Ca1 Ga2 P2 (P63/mmc, no. 194) by HSE06 + SOC => intrinsic electron or hole concentration at 600 K 2.3e+16 cm^-3, intrinsic electron or hole concentration at 900 K 5.2e+17 cm^-3
Tm2Sn2O7 (Fd-3m) by r2SCAN => electronic contribution to the dielectric constant 3.99, ionic dielectric constant ε_ion 15.7, refractive index n 2.00, birefringence δ 0.000, electronic zero-frequency reflectivity R(0) 0.111, electronic polarizability 16.3 Å³ per formula unit